Simulation summary

Formula & Case & Functional & Remark & Average phonon-defect scattering rate at 2 THz due to the mass difference only [ns⁻¹] & Average phonon-defect scattering rate at 3 THz due to the mass difference only [ns⁻¹] & Average phonon-defect scattering rate at 4 THz due to the mass difference only [ns⁻¹] & Average phonon-defect scattering rate at 6 THz due to the mass difference only [ns⁻¹] & Average phonon-defect scattering rate at 8 THz due to the mass difference only [ns⁻¹] & Average phonon-defect scattering rate at 12 THz due to the mass difference only [ns⁻¹] \\
\hline
3C-carborundum & substitutional Zr on the C site (Zr$_{C}$), 1×10²⁰ cm⁻³ defects in the +2 charge state, Zr displaced on relaxation into an interstitial–vacancy-like pair, without phonon–carrier scattering & PBEsol (partly with r²SCAN force constants) + T-matrix and Boltzmann transport & the same calculation in r2SCAN missed its lab check on dopants that give free carriers; from a small supercell, whose images affect the defect strongly & 0.75 & 5.6 & 35 & 290 & 84 & 77 \\